DFT results

compound & space group & method & volume dependence of the magnetic moment, ∂ln m/∂ln V & bulk modulus (K) [GPa] \\
\hline
AlV2Te4 & Fd-3m & r2SCAN+rVV10 & 0.31 & 62.6 \\
HfTi2Ir & Immm & r²SCAN & 2.27 & 155 \\
hexagonal Mg$_{15}$V intermetallic & P$\bar{6}$m2 & r²SCAN & 0.25 & 42.1 \\
monoclinic CoRh$_6$Zn intermetallic & C2/m & r²SCAN & 0.98 & 242 \\
rhombohedral La$_4$In$_3$ intermetallic & R$\bar{3}$ & r²SCAN & 6.23 & 41.9 \\
tetragonal MnRhO$_4$ (manganese rhodium oxide) & I4$_1$md & r2SCAN+U & 0.99 & 243 \\
orthorhombic Fe$_2$Pd$_7$ intermetallic & Fmmm & r²SCAN & 0.06 & 179 \\
tetragonal MnNi$_5$Zn$_2$ intermetallic & I4/mmm & r²SCAN & 0.69 & 174 \\
hexagonal La$_5$Bi$_3$Br (lanthanum bismuth bromide) & P6$_3$/mcm & r2SCAN+rVV10 & 1.82 & 58.8 \\
tetragonal Mn$_6$RuIr intermetallic & P4/m & r²SCAN & 0.80 & 131 \\
hexagonal LaY$_2$Ni$_6$ intermetallic & P6/mmm & r²SCAN & 1.00 & 101 \\
hexagonal CrCoGe (chromium cobalt germanide) & P6$_3$/mmc & r²SCAN & 1.10 & 160 \\